DFT results

Formula	Space group	Case	Functional	Remark	Result
Ni₅ZrO₁₀B₂	Pnma, orthorhombic	-	r2SCAN+U	-	largest local moment 1.70 μ_B; saturation magnetisation μ_0M_s 0.00 T; lowest energy among non-FM spin configurations, referenced to FM -16 meV per magnetic atom
Si₂BP	Pca2₁, orthorhombic	-	r²SCAN	-	bulk modulus B_0 122 GPa
In₂ZnGeN₄	I4̄2m, tetragonal	calcium replacing indium (CaIn)	r2SCAN, against HSE06's band edges	-	acceptor ionisation energy (E_A − E_V) 0.56 eV; deepest defect level measured from the nearest band edge 0.56 eV
Sr3Ga4O9	P-1	-	derived from a search for surface states (r2SCAN)	-	semilocal E_g(surface)/E_g(bulk) 92 %
CePd3As2	C2/m	-	r²SCAN	-	calculated E_gap 0.00 eV
Ca16Zr15WO48	P-1	-	r2SCAN0	-	cell volume per atom 12.7 Å³ per atom
Mg₄Li₁₅Ge	P4/mmm, tetragonal	-	r2SCAN+rVV10	the magnetic order is undecided	net magnetic moment μ 0.04 μB per atom
(113) Ga₃Mn₅ surface	P4/mmm, tetragonal	-	r²SCAN	-	workfunction 4.31 eV
Sc2MgN	P63/mmc	(0001) surface	r²SCAN	on the Sc side of (0001), nearest to Sc	energy barrier for dissociating gaseous H₂ on the surface (r²SCAN) 0.092 eV; r2SCAN dissociative adsorption energy of H₂ (adjacent fragments) -2.94 eV; r²SCAN transition state energy for dissociative chemisorption of H₂ 0.09 eV
NaBaMn4As4	Cmmm	-	r²SCAN	-	cell volume per atom 22.3 Å³ per atom
V11Ga8AlC4	C2	no spin	r²SCAN	-	formation energy -0.40 eV per atom
double perovskite BiYBa₂O₆	-	gap: HSE06, wavelength: 589, thickness: 500	r2SCAN with spin-orbit coupling, by independent particles and with the shift to HSE06's gap	-	spread in the absorption edge across light polarizations with SOC 0.00 eV; α_SOC(589 nm) 0 per μm; solar cell efficiency limit η_max at 500 nm absorber thickness including spin-orbit interaction 0.0 %; electronic part of the relative permittivity at the IPA level with spin-orbit effects 4.03; Abbe number ν_d with spin-orbit interaction included 29.7
(101̄1) Sc₂LaN₃ surface	P3̄m1, trigonal	-	r²SCAN	-	surface energy γ 0.86 J/m2
Mg8AuBe7Si16P32	I-4	-	r²SCAN	-	calculated density 2.59 g/cm^3; energy relative to competing phases 60 meV per atom; cohesive energy of the solid 3.96 eV per atom
La₂Si₃O₉	P6₃/m, hexagonal	-	r²SCAN	-	hole polaron level above the VBM 2.06 eV; self-trapped hole (STH) binding energy 0.76 eV
Cd4TeSe3	P-43m	neutral Te vacancy	r2SCAN+rVV10	-	change in net spin moment caused by a single vacancy 0.00 μ_B
(101̄4) TaHfC₂ surface	R3̄m, rhombohedral	-	r²SCAN	-	H adsorption energy (r2SCAN) 0.10 eV
ZrSc₈N₆	R3̄, rhombohedral	helium in an interstitial position (Heᵢ)	r²SCAN	-	binding energy of an extra helium atom to the host lattice -1.92 eV; relaxation volume of one He interstitial 4.7 Å³; change in the cell's net magnetic moment due to a single helium interstitial 0.00 μ_B
CdPd₃	I4/mmm, tetragonal	-	r²SCAN	-	formation energy -0.30 eV per atom
La2TaNb(PO4)4(SO4)2	P1	-	HSEsol	-	formation energy -2.55 eV per atom
Sr2Pd7	R-3m	-	r²SCAN	the magnetic order is undecided	largest local moment 0.13 μ_B; saturation magnetisation μ_0M_s 0.03 T; lowest energy among non-FM spin configurations, referenced to FM 2 meV per magnetic atom
Nd₂TeS₂	P3̄m1, trigonal	-	the study of doping limits (r2SCAN+rVV10, against HSE06's band edges)	-	n-type doping limit below the conduction band minimum -0.38 eV; E_F − E_V at the p-type doping limit 0.35 eV; higher of the two doping limits, each measured into the gap from its band edge 0.35 eV
AlVW2O8	P2/c	-	r2SCAN+U	-	calculated E_gap 1.29 eV
Nb₃As	P4₂/n, tetragonal	-	r²SCAN	-	bulk modulus B_0 192 GPa
LiCuGa2Te4	I-4	-	the study of doping limits (r2SCAN+rVV10, against HSE06's band edges)	-	n-type doping limit below the conduction band minimum 0.83 eV; E_F − E_V at the p-type doping limit -0.03 eV
ZnCu₂Gd₃Sb₄	I4̄2d, tetragonal	-	HSE	-	calculated E_gap 0.00 eV
NbSe5	Cmcm	-	r2SCAN+D4	-	calculated density 5.36 g/cm^3; energy relative to competing phases 66 meV per atom; density of states at the Fermi level 0.24 per eV per atom
OsV₇	I4/mmm, tetragonal	-	r²SCAN	-	cell volume per atom 13.2 Å³ per atom
GdLa₂O₃	P3̄m1, trigonal	-	r²SCAN	-	shear modulus G 71 GPa; modulus of elasticity in tension 182 GPa
Tb2CuAl	P4/mmm	(110) surface	r²SCAN	-	workfunction 3.35 eV
Mn₇MgCu₈O₁₆	P1̄, triclinic	-	r2SCAN+U	-	cell volume per atom 11.4 Å³ per atom
Sn₃SbAs₂	P3̄m1, trigonal	-	r2SCAN+rVV10	-	cell volume per atom 25.1 Å³ per atom